The reaction [C2H3O2]* + WF6 → F* + [C2H3O2]WF5 at a full inhibitor layer of acetic acid (bound by AcOH + NH2* → C2H3O2* + NH3; 4.3 per nm²) on NH2/NH-terminated amorphous Si3N4 (4.3 NH2/nm², 4.3 NH/nm²) (1.16 nm² cell, gas at 10 Pa) was studied in transition-state theory on HSE06-D3(BJ)//r2SCAN+rVV10 (remark: not checked against measurements; a higher saddle may lie on the way; from a constrained structure, not a true saddle; its edge-sharing tetrahedra may be unusually reactive; one patch of a glass that a learned potential made; the slab has a lower form; with estimated vibrations), where its log10 of the first-order rate constant for reaction of the adsorbed species, in s⁻¹, at 400 °C equals 0.3.